Computed values

GGA-PBE run on wolframite-type O4ScTa (0 0 1) surface, slab thickness = 10.3 Å finished: VBM depth below vacuum = 6.71 eV
GGA-PBE run on CGeSn2 (11-20) surface [#160], slab thickness = 4.0 Å finished: VBM depth below vacuum = 4.50 eV
optB88-vdW run on Pt3S5Se [#146], 2D sheet, 1 monolayer (remark: doubtful) finished: VBM depth below vacuum = 6.51 eV
r²SCAN run on Ge2SSnTe2 (0 1 0) surface [#8], slab thickness = 8.4 Å finished: VBM depth below vacuum = 4.83 eV
r2SCAN+rVV10 run on GeSb2Se4 [#160], 2D sheet, 1 monolayer (remark: doubtful) finished: VBM depth below vacuum = 4.98 eV
GGA-PBEsol run on Ge3SSeTe (11-20) surface [#156], slab thickness = 4.0 Å finished: VBM depth below vacuum = 4.98 eV
r2SCAN+D3(BJ) run on Al2CS [R3m], (11-20) surface, 10.4 Å film finished: VBM depth below vacuum = 4.90 eV
LDA run on MoSSe [#186], 2D sheet, 1 monolayer (remark: doubtful) finished: VBM depth below vacuum = 5.52 eV